Calculated properties

r²SCAN+rVV10 run on monolayer MoS2, with one top S in 16 missing, reaction WF6 → WF5* + F* (dissociative adsorption), 1.40 nm² simulation cell (remark: the saddle covers only part of the step) finished: TS distance between the W and S atoms that become bonded = 3.83 angstrom, TS distance between the F and Mo atoms that become bonded = 2.23 angstrom, R(W-F) in the transition-state geometry, bond broken = 2.70 angstrom, lower bound on the imaginary frequency of the transition state = 44 cm^-1